First-principles data

formula	space group	expt.	theory	remark	enthalpy of formation [eV per atom]
PSiTa	P4/nmm, #129	-	DFT (PBEsol)	-	-0.72
As$_4$Ge$_4$NbTaTi$_2$	I4mm, #107	-	DFT (LDA)	-	-0.58
CsKLi$_2$Te$_2$	P4mm, #99	-	PET-OMat-S (machine-learned potential)	-	-1.08
α-tungsten monoboride	I4$_1$/amd, #141	formation enthalpy -63 kJ/mol (α, tetragonal Bg α-MoB-type, 298 K)	DFT (PBEsol)	-	-0.43
BaCdSn$_2$Te$_4$	P2/m, #10	-	WC	doubtful: it includes the strain energy of another functional's geometry	-0.56
C$_6$NbTi$_5$	P$\bar{3}$m1, #164	-	DFT (r2SCAN)	-	-1.00
Na2SrSiO4	I-42m	-	hybrid DFT (HSE06)	-	-2.55
Ca3TaN3	Cmcm	-	PET-OMat-S (machine-learned potential)	-	-1.11
Co$_2$P$_2$Ta	P$\bar{3}$m1, #164	-	DFT (PBEsol)	-	-0.77
In$_3$LaSc$_2$Te$_6$	Cm, #8	-	hybrid DFT (HSE06)	-	-1.06
Al$_2$GaP$_2$Sb	I$\bar{4}$m2, #119	-	DFT (r2SCAN)	-	-0.44
Mg3Pd6Ag2Au	C2/m	-	DFT (PBEsol)	-	-0.47